First-principles data

## strained hBN:C [C_B at (-1,0), (1,1) + C_N at (-1,-1), (0,0), ε = (−1%, −1%)]
PBE results
zero-phonon transition energy: 2.978 eV
Huang-Rhys coupling constant S: 0.815
Δμ: 4.21 D
triplet energy E<sub>T</sub>: 2.65 eV